{"compound": "RbRhAs", "space_group": "P4/nmm", "method": "r²SCAN+rVV10", "plasma energy [eV]": 2.88, "r.m.s. Fermi speed [×10⁵ m/s]": 4.12, "interconnect figure of merit ρλ [×10⁻¹⁶ Ω m²]": 25.6, "lowest plasma frequency ωp [eV]": 1.08, "maximum plasma frequency [eV]": 3.45, "ρλ along the most favorable axis [×10⁻¹⁶ Ω m²]": 18.0}
{"compound": "Ir3In7", "space_group": "Im-3m", "method": "r2SCAN", "plasma energy [eV]": 2.89, "r.m.s. Fermi speed [×10⁵ m/s]": 4.21, "interconnect figure of merit ρλ [×10⁻¹⁶ Ω m²]": 26.1}
{"compound": "BaAg2Ge2", "space_group": "I4/mmm", "method": "r2SCAN", "plasma energy [eV]": 5.16, "r.m.s. Fermi speed [×10⁵ m/s]": 8.17, "interconnect figure of merit ρλ [×10⁻¹⁶ Ω m²]": 15.4, "lowest plasma frequency ωp [eV]": 4.63, "maximum plasma frequency [eV]": 6.07, "ρλ along the most favorable axis [×10⁻¹⁶ Ω m²]": 11.6}
{"compound": "Li2MnVSe4", "space_group": "P2/m", "method": "r2SCAN", "plasma energy [eV]": 1.66, "r.m.s. Fermi speed [×10⁵ m/s]": 2.53, "interconnect figure of merit ρλ [×10⁻¹⁶ Ω m²]": 49.0, "lowest plasma frequency ωp [eV]": 1.40, "maximum plasma frequency [eV]": 1.99, "ρλ along the most favorable axis [×10⁻¹⁶ Ω m²]": 37.5}
{"compound": "ZrTi5C6", "space_group": "C2/m", "method": "r2SCAN", "plasma energy [eV]": 3.59, "r.m.s. Fermi speed [×10⁵ m/s]": 6.37, "interconnect figure of merit ρλ [×10⁻¹⁶ Ω m²]": 25.7, "lowest plasma frequency ωp [eV]": 3.53, "maximum plasma frequency [eV]": 3.66, "ρλ along the most favorable axis [×10⁻¹⁶ Ω m²]": 24.8}
{"compound": "Sc4NiPd2Ag", "space_group": "R-3m", "method": "r2SCAN", "plasma energy [eV]": 5.24, "r.m.s. Fermi speed [×10⁵ m/s]": 5.30, "interconnect figure of merit ρλ [×10⁻¹⁶ Ω m²]": 10.0, "lowest plasma frequency ωp [eV]": 5.07, "maximum plasma frequency [eV]": 5.32, "ρλ along the most favorable axis [×10⁻¹⁶ Ω m²]": 9.71}
{"compound": "ordered CaNi2Ge0.5Si0.5", "space_group": "P-3m1", "method": "r2SCAN", "plasma energy [eV]": 5.40, "r.m.s. Fermi speed [×10⁵ m/s]": 5.95, "interconnect figure of merit ρλ [×10⁻¹⁶ Ω m²]": 10.5, "lowest plasma frequency ωp [eV]": 2.57, "maximum plasma frequency [eV]": 6.36, "ρλ along the most favorable axis [×10⁻¹⁶ Ω m²]": 7.73}
{"compound": "LaNi2Cu2", "space_group": "I4/mmm", "method": "r2SCAN", "plasma energy [eV]": 4.07, "r.m.s. Fermi speed [×10⁵ m/s]": 4.73, "interconnect figure of merit ρλ [×10⁻¹⁶ Ω m²]": 14.9, "lowest plasma frequency ωp [eV]": 3.71, "maximum plasma frequency [eV]": 4.24, "ρλ along the most favorable axis [×10⁻¹⁶ Ω m²]": 14.0}